First-principles data

When a TiTa2Ge2(100) slab (P4/mbm) (6.7 Å slab) is calculated with HSE06, the DOS near E_F (about ±0.2 eV) is 0.671 states/eV per atom.

When Sc4SiSe3 (I4/mmm) is calculated with BEEF-vdW, the DOS near E_F (about ±0.2 eV) is 0.430 states/eV per atom.

When a Sc4Pd2Ag(0001) slab (R-3m) (7.4 Å slab) is calculated with PBEsol, the DOS near E_F (about ±0.2 eV) is 0.843 states/eV per atom.

When the (10-11) surface of Mg6PtAg2 (P-3m1) (14.7 Å film) is calculated with r2SCAN+SOC, the DOS near E_F (about ±0.2 eV) is 0.381 states/eV per atom.

When Pt5Zn4Ga (P4/mmm) is calculated with HSE06, the DOS near E_F (about ±0.2 eV) is 0.191 states/eV per atom.

We ran PBEsol on a Ge3C2(110) slab (Imm2) (4.9 Å slab) and found that its DOS near E_F (about ±0.2 eV) is 0.288 states/eV per atom.

We ran MS-PBEl on a Ca2Pd6Ga(001) slab (C2/m) (5.9 Å slab) and found that its DOS near E_F (about ±0.2 eV) is 0.277 states/eV per atom.

When the (001) surface of PtCu5Zn6 (Immm) (17.2 Å film) is calculated with PBEsol, the DOS near E_F (about ±0.2 eV) is 0.338 states/eV per atom.

When a Sc2FeCo3(10-10) slab (P6_3/mmc) (4.2 Å slab) is calculated with HSE06, the DOS near E_F (about ±0.2 eV) is 0.322 states/eV per atom, the electron spin polarization in an energy window around E_F is -8.84 % and the largest atomic spin magnetic moment is 2.935 Bohr magnetons.

We ran PBEsol on a Sn3Sb2As(100) slab (I4/mmm) (8.5 Å slab) and found that its DOS near E_F (about ±0.2 eV) is 0.480 states/eV per atom.

When WAl (P4/nmm) is calculated with HSE06, the DOS near E_F (about ±0.2 eV) is 0.298 states/eV per atom and the avg. Fermi velocity v_F is 6.627 10⁵ m/s.

When TaNb3Ru4 (P4/mmm) is calculated with r2SCAN+SOC, the DOS near E_F (about ±0.2 eV) is 0.861 states/eV per atom.

We ran LDA on Ca5Ag (P4/mmm) and found that its DOS near E_F (about ±0.2 eV) is 1.074 states/eV per atom.

We ran r2SCAN on a Zr2C(10-11) slab (R-3m) (11.3 Å slab) and found that its DOS near E_F (about ±0.2 eV) is 0.598 states/eV per atom.

When a Hf2VPt(110) slab (P4/mmm) (4.6 Å slab) is calculated with BLYP, the DOS near E_F (about ±0.2 eV) is 1.261 states/eV per atom.

When SrLaNiO4 (I4mm) is calculated with AM05, the DOS near E_F (about ±0.2 eV) is 0.195 states/eV per atom, the electron spin polarization in an energy window around E_F is -2.46 % and the largest atomic spin magnetic moment is 0.156 Bohr magnetons.

We ran LDA on a Mg2ZrTi(110) slab (P4mm) (8.4 Å slab) and found that its DOS near E_F (about ±0.2 eV) is 1.199 states/eV per atom.

We ran PBEsol on Cu2Sn3 (P63/mmc) and found that its DOS near E_F (about ±0.2 eV) is 0.406 states/eV per atom.

When a NbW4Mo2(100) slab (Fmm2) (7.9 Å slab) is calculated with rev-vdW-DF2, the DOS near E_F (about ±0.2 eV) is 0.850 states/eV per atom.

When the (110) surface of tetragonal GeP (I4mm) (12.5 Å film) is calculated with BEEF-vdW, the DOS near E_F (about ±0.2 eV) is 0.370 states/eV per atom.

We ran HSE06 on a Fe4Pt3Pd2(100) slab (C2/m) (8.0 Å slab) and found that its DOS near E_F (about ±0.2 eV) is 0.331 states/eV per atom and its largest atomic spin magnetic moment is 3.568 Bohr magnetons.

We ran rev-vdW-DF2 on a SrScHfPt2(100) slab (I-4m2) (4.5 Å slab) and found that its DOS near E_F (about ±0.2 eV) is 1.013 states/eV per atom.

When a (110)-oriented film of BaSr2Zn (≈8-Å-thick layer, indices in the ordered crystal's lattice basis) is calculated with optB88-vdW, the DOS near E_F (about ±0.2 eV) is 0.991 states/eV per atom.

We ran PBEsol+U on PrCu2Ge2 (I4/mmm) and found that its DOS near E_F (about ±0.2 eV) is 0.248 states/eV per atom, its electron spin polarization in an energy window around E_F is -0.18 % and its largest atomic spin magnetic moment is 1.994 Bohr magnetons. Experiment gives it an ordered moment of 2.53 μB (for Pr).

We ran PBEsol on Fe3Ga2 (R-3m) and found that its DOS near E_F (about ±0.2 eV) is 0.624 states/eV per atom, its electron spin polarization in an energy window around E_F is -33.18 %, its Voigt–Reuss–Hill shear modulus is 60.27 GPa, its E_Hill is 161.1 GPa, its C11 is 301.6 GPa and its C12 is 116.2 GPa.

We ran PBEsol on a (100)-oriented film of Fe2RhAu (~8 Å thick ({110} of the parent tetragonal lattice), outermost Au replaced by Zn) and found that its DOS near E_F (about ±0.2 eV) is 0.963 states/eV per atom, its electron spin polarization in an energy window around E_F is -53.46 % and its largest atomic spin magnetic moment is 2.991 Bohr magnetons.

When a RuNi2Cu2(11-20) slab (R-3m) (6.4 Å slab) is calculated with rMS-RPBEl, the DOS near E_F (about ±0.2 eV) is 0.840 states/eV per atom, the electron spin polarization in an energy window around E_F is -21.03 % and the largest atomic spin magnetic moment is 0.670 Bohr magnetons.

When a FeCo3Ge(110) slab (Cmcm) (7.6 Å slab) is calculated with LDA, the DOS near E_F (about ±0.2 eV) is 1.079 states/eV per atom, the electron spin polarization in an energy window around E_F is -51.03 % and the largest atomic spin magnetic moment is 2.895 Bohr magnetons.

We ran HSE06 on the (001) surface of AuAg (Pmma) (15.0 Å film) (remark: doubtful) and found that its DOS near E_F (about ±0.2 eV) is 0.239 states/eV per atom.

We ran HSE06 on SrAu4CuGa2 (R-3m) and found that its DOS near E_F (about ±0.2 eV) is 0.328 states/eV per atom.

When a BaMn2Bi2(100) slab (I4/mmm) (6.8 Å slab) is calculated with r2SCAN (remark: not the ground state), the DOS near E_F (about ±0.2 eV) is 0.373 states/eV per atom and the largest atomic spin magnetic moment is 3.741 Bohr magnetons.

When an AgCu9(100) slab (Cmmm) (3.6 Å slab) is calculated with PBEsol (remark: doubtful: the k-mesh, or the interpolation on it, may be too coarse), the DOS near E_F (about ±0.2 eV) is 0.381 states/eV per atom.